DFT results

When the Ti–vacancy complex (Ti_i–Va_Co) in cubic cobalt disilicide (CoSi2) [Fm-3m] (in a hole beside the vacant site) is calculated with RPBE (remark: not checked against measurements; probably only metastable against splitting into two defects), the formation energy relative to that of off-center Ti on Co's site is -0.90 eV, the formation energy relative to that of Ti's most stable site (extreme Co-rich limit, where a native defect costs no energy) is 1.55 eV, the formation energy relative to that of Ti's most stable site (extreme Si-rich limit, where a native defect costs no energy) is 0.64 eV and the formation energy relative to that of Ti's most stable site (chemical potentials midway between their two extremes) is 1.10 eV.